{"formula": "ordered Ba2Zn0.75Hg0.25O3", "sg": "P1, triclinic", "xc": "GGA-PBEsol", "mixing energy relative to Ba2ZnO3 and Ba2HgO3 in the C2/c structure [meV atom⁻¹]": 5.338}